First-principles data

tantalum(IV) selenide (TaSe2) (space group #187), Sb(Se) (site 3 of 4), 1 out of 24 by r2SCAN+D3(BJ) → energy of substitution 2.30 eV
Zr3AlC2 MAX phase (space group P63/mmc), Ti substituting for Zr (3-fold site), 1 in 24 by optB88-vdW (remark: doubtful: it includes the strain energy of another functional's geometry) → energy of substitution 0.16 eV